Simulation summary

Compound	Symmetry	Functional	Shear modulus [GPa]	Young's modulus [GPa]
Ni5SbSe2	#139	r²SCAN	25	61
TiVOsAl	F-43m	r²SCAN	92	237
GaLiSn7	#215	r²SCAN+rVV10	28	70
Al3GaNi2O8	#20	r²SCAN	111	287
CrKTe2	#227	r²SCAN+rVV10	25	63
CuSiO3	Pmc21	r²SCAN+U	43	97
Ba2S8Zr3	#12	r²SCAN+rVV10	14	39
GeOs2Ti	#225	r²SCAN+rVV10	137	355